Calculated properties

antifluorite sodium selenide (No. 225) was studied in DFT-LDA, where its calculated band gap equals 2.03 eV.
Within DD-r2SCANH, Be2CuScTe4 (No. 121) is found to have a calculated band gap of 2.08 eV.
Within DFT (PBEsol), pyrite-type platinum pernitride (uniaxial strain ε = -0.75% along [001]) is found to have a calculated band gap of 1.63 eV.
Within r2SCAN meta-GGA, FeMnNi10 (No. 12) is found to have a calculated band gap of 0.00 eV.
Within TASK, zinc telluride (ZnTe) (No. 136) is found to have a calculated band gap of 2.73 eV. Experimentally, ZnTe (F-43m) has a band gap of 2.3 eV (300 K).
Within DFT (PBEsol), AcCsSeTe (No. 160) (-2.4% [0001] uniaxial strain, lateral dimensions fixed) is found to have a calculated band gap of 1.82 eV.
Within DD-r2SCANH+SOC, BeSeTe4Zn4 (No. 44) (biaxially strained by +0.75% in the (001) plane) is found to have a calculated band gap of 2.45 eV.
O8Si2TiZr (No. 35) was studied in HSE06 hybrid DFT, where its calculated band gap equals 3.64 eV.
Hg2Mg3Se5 (No. 160) (lattice parameters set to Cd3Hg2Se5 values) was studied in HSE06 hybrid DFT, where its calculated band gap equals 1.18 eV.
Within HSE06 hybrid DFT, BaCo2Si2 (No. 139) is found to have a calculated band gap of 0.00 eV.
Within BLYP, Sc2NiZnSi2 (Pmm2) is found to have a calculated band gap of 0.00 eV.
AlAsGaSb (No. 26) was studied in HSE06 hybrid DFT, where its calculated band gap equals 0.86 eV.
GeLi2SSe2 (No. 44) was studied in HSE06 hybrid DFT, where its calculated band gap equals 1.21 eV.
Within HSE06 hybrid DFT, Ba3O7Ti2 (No. 42) (-2.25% [010] uniaxial strain, lateral dimensions fixed) is found to have a calculated band gap of 3.84 eV.
Within HISS+SOC, CaO5PbZr (No. 2) is found to have a calculated band gap of 3.79 eV.
Within HISS, Ag2FrRbTe2 (No. 164) (strained +1.12% in shear between [11-20] and [1-100]) is found to have a calculated band gap of 1.51 eV.